Simulation summary

| Formula | Space group | Case | Method | Remark | Result |
|---|---|---|---|---|---|
| C14H10N4Se4 | P-1 | - | HSE06+D3(BJ) | - | DOS near EF (about ±0.4 eV) 0.109 states/eV per atom |
| monoclinic PdNiFe2Te8 | #12 | at the lattice parameters of Fe2PdPtTe8 | GAM | - | DOS near EF (about ±0.4 eV) 0.783 states/eV per atom; near-EF spin polarization -38.43 %; largest atomic spin magnetic moment 1.672 μ_B |
| monoclinic W3Zr3C5 | #8 | biaxial ε∥ = +2%, (001) plane | r2SCAN | - | DOS near EF (about ±0.4 eV) 0.372 states/eV per atom; total energy per atom referenced to zero strain 13.21 meV per atom; mean in-plane normal stress in the tension-positive convention 8.357 GPa |
| monoclinic AlTeS | #14 | +3% shear deformation between [010] and [001] | BEEF-vdW | doubtful | DOS near EF (about ±0.4 eV) 0.211 states/eV per atom |
| triclinic C4N5Te3 | #2 | at p = 4.5 GPa | optB88-vdW | - | DOS near EF (about ±0.4 eV) 0.188 states/eV per atom |
| Co2NiGa | P4/mmm | spins 90° spiral | LDA | - | DOS near EF (about ±0.4 eV) 1.470 states/eV per atom; largest atomic spin magnetic moment 0.950 μ_B; ΔE with respect to the parallel-spin start 28.47 meV per Co atom |
| orthorhombic RuTiBa4O8 | #65 | - | LDA | - | DOS near EF (about ±0.4 eV) 0.269 states/eV per atom; near-EF spin polarization -83.31 %; largest atomic spin magnetic moment 1.253 μ_B |
| hexagonal Sn3Nb5C | #193 | at the lattice parameters of Nb5Al3C | r2SCAN | - | DOS near EF (about ±0.4 eV) 0.536 states/eV per atom |
| trigonal NbHf4S8Te2 | #156 | - | rVV10 | - | DOS near EF (about ±0.4 eV) 0.317 states/eV per atom; G_VRH 23.47 GPa; modulus of elasticity (Hill average) 58.28 GPa; C11 119.2 GPa; C12 24.74 GPa; C13 11.92 GPa |
| monoclinic W3TaS5Se3 | #8 | (100) biaxial strain, ε∥ = +2%, ε⊥ = 0 | rev-vdW-DF2 | - | DOS near EF (about ±0.4 eV) 0.268 states/eV per atom; total energy per atom referenced to zero strain 11.33 meV per atom; mean in-plane normal stress in the tension-positive convention 4.691 GPa |
| tetragonal Fe2TiSr3O9 | #123 | - | r2SCAN | - | DOS near EF (about ±0.4 eV) 0.109 states/eV per atom; near-EF spin polarization 26.26 %; largest atomic spin magnetic moment 3.409 μ_B |
| orthorhombic Au2V | #63 | -1.5% uniaxial deformation along [100] | r2SCAN | - | DOS near EF (about ±0.4 eV) 0.601 states/eV per atom; largest atomic spin magnetic moment 2.137 μ_B |